First-principles data

C6H2B2Cl2Se4 (space group P-1)
functional: SCAN0
computed lowest direct band-gap energy E_dir: 4.822 eV